r²SCAN+rVV10 predicts that a freestanding ZrO2 membrane with (001) faces and 6 cation layers, derived from the tetragonal P42/nmc polymorph (indexed on a 3.6 × 3.6 × 5.2 Å cell, with 1 H2O taken up on each face per 26 Å² cell) (remark: not checked against measurements; the film left that phase as it relaxed, and what it became depends on the search) has a distance between cation planes 1 and 2, counting inward from the surface (average of top and bottom faces) of 2.635 Å, a distance between cation planes 2 and 3, counting inward from the surface (average of top and bottom faces) of 2.641 Å and a distance between cation planes 3 and 4, counting inward from the surface (average of top and bottom faces) of 2.639 Å.

PBE0-D3(BJ)//ωB97X-D3(BJ) gives the gas-phase dissociative ionization e⁻ + Te(OH)(OMe) → Te(OMe)⁺ + OH + 2 e⁻ (remark: not checked against measurements) a thermodynamic threshold energy at 0 K of 11.06 eV.

transition-state theory on r²SCAN+rVV10 gives the reaction RuO4 → RuO4* (between the inhibitors) at a full inhibitor layer of benzotriazole (bound by benzotriazole → C6H4N3* + ½ H2; 4.7 per nm²), less one molecule per cell, on pristine Cu(111) (1.48 nm² cell, gas at 10 Pa) (remark: not checked against measurements; from a constrained structure, not a true saddle; the inhibitors move aside, over an unknown barrier; the top may be a constrained point on the way into the layer; with estimated vibrations) a log10 of the rate constant of the reverse reaction in s⁻¹ at 250 °C of -12.3 and a log10 of the reactive sticking coefficient at 250 °C of -0.2.

binary-encounter-Bethe (BEB) theory on Hartree-Fock orbitals with an ωB97M-V threshold gives gaseous RuCpH(CO)2 (name: dicarbonyl(cyclopentadienyl)hydridoruthenium) (remark: not checked against measurements; Hartree-Fock's electronic state may differ from DFT's) an electron-impact total ionization cross section (TICS) at 70 eV of 20.2 Å², an electron-impact total ionization cross section (TICS) at 100 eV of 20.2 Å², an electron-impact total ionization cross section (TICS) at 200 eV of 16.6 Å², an electron-impact total ionization cross section (TICS) at 500 eV of 10.1 Å² and an electron-impact total ionization cross section (TICS) at 1000 eV of 6.19 Å².

harmonic transition-state theory on optB88-vdW//rev-vdW-DF2 predicts that dissociation of adsorbed CH into adsorbed C and H atoms on the Al/Ni-terminated NiAl(110) surface (remark: the same calculation in rev-vdW-DF2 missed its lab check on barriers) has a log10(k_1/s⁻¹), forward step, T = 200 °C of 1.7, a log10(k_1/s⁻¹), forward step, T = 300 °C of 3.8, a log10(k_1/s⁻¹), forward step, T = 400 °C of 5.2 and a log10(k_rev/s⁻¹) at 300 °C, per site at unit coverages of 5.7.

GGA-PBEsol predicts that monoclinic ZrO2 of space group P21/c doped with Al (6.25% of cation sites) and Si (3.12% of cation sites), compensated by vacancies on 1.56% of O sites (stress-free, one quasi-random Zr29Al2SiO63 cell) (remark: not checked against measurements) has a computed VBM–CBM gap (counting any defect levels) of 3.71 eV.

transition-state theory on RPBE//r²SCAN+rVV10 predicts that the reaction O-Zr(NMe2)3* + H2O → O-Zr(NMe2)2(OH)* + HNMe2 (co-reactant's ligand exchange; following O-H* + Zr(NMe2)4 → O-Zr(NMe2)3* + HNMe2; the grafted Zr is bonded to one O and one OH of the surface) on OH-covered a-InGaZnO4 with 6.9 OH nm⁻² (1.16 nm² cell) (remark: r2SCAN+rVV10 missed its lab check on barriers; a higher saddle may lie on the way; a lower path may exist; one patch of a glass that a learned potential made) has a log10 of the rate coefficient in s⁻¹ for crossing the barrier out of the adsorbed state at 400 °C of 7.8.

DD-r²SCAN predicts that the titanium interstitial (Ti_i) in elemental silicon (Si) (net spin 2 μB at charge +2 and 3 μB at charge +1) (remark: this level is far from its measurements) has a (2+/+) level relative to the valence band maximum of 0.06 eV and a (2+/+) level's depth below the conduction band minimum of 1.08 eV. In experiments on Si (Fd-3m), the defect level above the valence band is 0.26 eV (for Ti, double donor (+/++), tetrahedral interstitial Ti) and the defect level above the valence band is 0.28 eV (for Ti, double donor, interstitial).

HSE06 (partly with r²SCAN force constants) + T-matrix and Boltzmann transport gives a vanadium atom occupying a silicon lattice site in beta-trisilicon tetranitride (charge -1, 2 unpaired electrons, no free-carrier scattering, averaged over directions) (remark: the same calculation in r2SCAN missed its lab check on dopants that give free carriers; the defect's scattering is probably a little low; leaves out scattering by the defect's spin or reorientation; this method makes the pure crystal's conductivity far too high) a κ_lat(300 K) at a defect concentration of 1×10¹⁷ cm⁻³ of 204 W/mK, a lattice thermal conductivity κ_L (300 K, 1e18 defects/cm³) of 198 W/mK, a lattice thermal conductivity κ_l (300 K, 1e19 defects/cm³) of 164 W/mK, a 300 K lattice thermal conductivity at a defect density of 1E20 cm-3 of 85.0 W/mK and a lattice thermal conductivity κ_L (300 K, 1e21 defects/cm³) of 33.3 W/mK.

binary-encounter-Bethe (BEB) theory on Hartree-Fock orbitals with an ωB97M-V threshold predicts that gaseous Ta(OH)3 (name: trihydroxotantalum) (remark: not checked against measurements; Hartree-Fock's electronic state may differ from DFT's) has an electron-impact total ionization cross section (TICS) at 8 eV of 0.644 Å², an electron-impact total ionization cross section (TICS) at 10 eV of 1.42 Å², an electron-impact total ionization cross section (TICS) at 12 eV of 2.03 Å², an electron-impact total ionization cross section (TICS) at 15 eV of 2.89 Å², an electron-impact total ionization cross section (TICS) at 20 eV of 4.82 Å² and an electron-impact total ionization cross section (TICS) at 30 eV of 7.64 Å².

PW6B95-D3(BJ)//ωB97X-D3(BJ) predicts that the bimolecular gas-phase exchange TiBr4 + Al(CH3)2Cl → TiBr3Cl + Al(CH3)2Br (remark: not checked against measurements) has a Δ_rH(298 K) of 2.7 kJ mol⁻¹.

r²SCAN+rVV10 predicts that a full inhibitor layer of (dimethylamino)trimethylsilane (bound by SiMe3(NMe2) → SiC5H14N* + H*) on bare CoSi2(111) with the surface stacking sequence Si/Co/Si (1.10 nm² cell, 2.7 molecules per nm²) has a work function of 3.86 eV.

CCSD(T)//ωB97X-D3(BJ) predicts that the gas-phase dissociative electron attachment e⁻ + SnH2(tBu) → SnH2 + tBu⁻ (remark: not checked against measurements) has a thermodynamic threshold energy at 0 K of 1.41 eV.

r²SCAN+rVV10//rev-vdW-DF2 gives (CH3)3CNH2 adsorbed on the (110) facet of Al3Ta with Al as the terminating layer (remark: the same calculation in rev-vdW-DF2 missed its lab check on binding energies) a ΔG_ads (harmonic approximation, 200 °C, 10 Pa) of 0.07 eV, a ΔG_ads (harmonic approximation, 300 °C, 10 Pa) of 0.34 eV and a ΔG_ads (harmonic approximation, 400 °C, 10 Pa) of 0.60 eV.

r²SCAN gives an O atom (bonded to 2 In and 1 Ga; 2.50 Å from the defect) at interstitial H (charge +1; as a hydroxyl; nearest metals Zn at 2.5 Å, In at 2.6 Å, Ga at 2.6 Å, In at 3.3 Å and Ga at 3.4 Å) in a-InGaZnO (In:Ga:Zn = 4:2:3) (remark: such values missed their lab check; a learned potential made the glass; includes a lasting rearrangement of the glass) a ¹⁷O NMR quadrupolar coupling parameter C_Q of 4.87 MHz and a quadrupole asymmetry parameter η of 0.88.

DD-r²SCAN gives interstitial N in wurtzite GaN (space group P63mc) (net spin 2 μB at charge +1 and 1 μB at charge 0) a (+/0) level relative to the valence band maximum of 2.28 eV and a (+/0) level's depth below the conduction band minimum of 1.41 eV.

ωB97M-V//ωB97X-D3(BJ) gives gaseous CoCl2(py)⁺ (quintet, cation of: dichloro(pyridine)cobalt) (remark: the triplet is spin-contaminated, so the true gap may differ much) an electronic energy difference (triplet minus quintet) of 0.54 eV.

CCSD(T)//ωB97X-D3(BJ) predicts that the gas-phase dissociative ionization e⁻ + Me-amd → CH3NCNCH3⁺ + CH3 + 2 e⁻ (parent molecule: the neutral radical of the N,N'-dimethylacetamidinato ligand) (remark: not checked against measurements) has a thermodynamic threshold energy at 0 K of 9.88 eV.

ωB97X-D3(BJ) predicts that gaseous Mo(C6H6)(CO) (name: (benzene)(carbonyl)molybdenum) has a length of the shortest bond between central Mo and ligand C of 1.996 Å, a maximum centre-to-ligand Mo–C distance of 2.263 Å and a C-Mo-C6H6 angle of 124 degrees.

ωB97M-V//ωB97X-D3(BJ) gives the gas-phase dissociation Ti(NMe2)2 → Ti(NMe2) + NMe2 (remark: not checked against measurements; a ground state's spin is unsure) a ΔE_diss(0 K) of 3.46 eV.

harmonic transition-state theory on rev-vdW-DF2 predicts that the reaction Al(CH3)2Cl* → Al(CH3)2* + Cl* on Al-terminated γ-TiAl(110) precovered with 8.8 Cl per nm² (1.37 nm² cell) (remark: this method missed its lab check on clean surfaces' barriers; the barrier may be far too high, as the path may not begin at the reactant's lowest pose; the surface itself rearranges; counts from the reactant's rearranged layer; the search may have missed a lower arrangement of the layer; may include a further rebuilding of the surface; the layer is metastable; getting through the layer probably has a higher barrier; may be too fast, as any rise to the separated fragments isn't counted) has a log10 of the reactive sticking coefficient at 300 °C, neglecting site blocking by the layer of -14.1.

PBE0-D3(BJ)//ωB97X-D3(BJ) predicts that the gas-phase dissociation WOF4(OMe2) → WOF3(OMe2) + F (remark: not checked against measurements) has a ΔE_diss(0 K) of 5.04 eV.

GGA-PBEsol predicts that wurtzite Al0.67Sc0.33N co-doped with Be on 8.33% of cation sites and O on 8.33% of anion sites (stress-free, one quasi-random Al28Sc16Be4N44O4 cell, single domain) (remark: not checked against measurements) has an elastic stiffness C11 of 256 GPa, an elastic stiffness C12 of 125 GPa, an elastic stiffness C13 of 107 GPa, an elastic stiffness C33 of 164 GPa and an elastic stiffness C44 of 90 GPa.

ωB97M-V//ωB97X-D3(BJ) predicts that dissociative ionization of gaseous Ni(C2H4)(CO) to Ni(CO)⁺ + C2H4 + 2e⁻ by electron impact (remark: not checked against measurements; unsure, as CCSD(T) disagrees) has a thermodynamic threshold energy at 0 K of 8.68 eV.

ωB97X-D3(BJ) predicts that gaseous Fe(acac)2 (name: bis(acetylacetonato)iron) has a Hirshfeld atomic charge of Fe of 0.45 e, a Hirshfeld charge on each acetylacetonato ligand of -0.23 e, an unpaired spin population on iron from Hirshfeld analysis of 3.66 and a Hirshfeld spin population on each acetylacetonato ligand of 0.17.

B2GP-PLYP-D3(BJ)//ωB97X-D3(BJ) gives gaseous B2Cl4 (name: diboron tetrachloride) (remark: not checked against measurements) a vertical EA of 0.20 eV and a vertical detachment energy (VDE) of the anion of 2.21 eV.

r²SCAN+SOC + Boltzmann transport with a constant relaxation time predicts that hexagonal Zr3Cu4Si2 (space group P-62m) (r2SCAN structure) (remark: the same calculation in r2SCAN missed its lab check on Hall coefficients for a constant mean free path; a component's sign depends on the scattering that is assumed) has an ordinary R_H (B ∥ a, B → 0, 295 K) of -2.76 ×10⁻¹⁰ m³/C, an ordinary Hall resistivity per unit field ρ_H/B at 295 K for weak B along c (negative for electron-like conduction) of 1.56 ×10⁻¹⁰ m³/C and an orientationally averaged weak-field ordinary Hall coefficient at 295 K of -1.32 ×10⁻¹⁰ m³/C.

PBE0-D3(BJ)//ωB97X-D3(BJ) predicts that the gas-phase dissociative electron attachment e⁻ + TiCl3(NEtMe) → TiCl3 + NEtMe⁻ (remark: not checked against measurements) has a thermodynamic threshold energy at 0 K of 2.51 eV.

PBEsol on r²SCAN geometries gives an extra Na atom in organosilicate glass (SiCOH) with two methyl groups to three Si (charge +1, mean over cells) (remark: not checked against measurements; the glass is a bond-switching model) an E_m for migration 10 Å away from the lowest-energy site of 0.79 eV.

PBE0-D3(BJ)//ωB97X-D3(BJ) predicts that the gas-phase dissociation MnOCl → MnCl + O (remark: not checked against measurements) has a ΔE_diss(0 K) of 3.94 eV.

optB88-vdW//r²SCAN+rVV10 predicts that an inhibitor layer of butylphosphonic acid (bound by BuPO3H2 → PC4H10O3* + ½ H2) on pristine Co(0001) (1.47 nm² cell) (remark: r2SCAN+rVV10 missed its lab check on layers' densities and losses) has a saturation density of molecules, until sites are exhausted or further molecules bind over 1.4 eV more weakly than the first of 5.4 molecules per nm².

rev-vdW-DF2 predicts that an adlayer of AlF on Ru(0001) (1.02 nm² cell) has a work function Φ at 1.0 nm⁻² of 5.75 eV, an average Bader charge per adsorbate at a coverage of 1.0 nm⁻² of 0.93 e, a work function Φ at 7.9 nm⁻² of 4.84 eV, an average Bader charge per adsorbate at a coverage of 7.9 nm⁻² of 0.91 e, a work function Φ at 11.8 nm⁻² of 4.83 eV and an average Bader charge per adsorbate at a coverage of 11.8 nm⁻² of 1.05 e.